| compound | symmetry | method | formation energy [eV/atom] |
|---|---|---|---|
| Mo2Pb3CaO10 | Pmm2 | rev-vdW-DF2 | -1.94 |